DFT results

Ru(CO)4 adsorbed on Ru/Si-terminated CsCl-type RuSi(110) precovered with 10.3 H per nm², 0.97 nm² cell
functional: rev-vdW-DF2
remark: the layer rearranges into a higher form than its reference, and a lower one may exist; it may split as it lands
shortest bond from adsorbate Ru to surface Si: 2.41 Å
shortest bond from adsorbate Ru to surface Ru: 2.90 Å
shortest bond from adsorbate C to surface Ru: 2.10 Å
longest Ru-C bond length within the adsorbate: 2.12 Å
longest C-O bond length within the adsorbate: 1.17 Å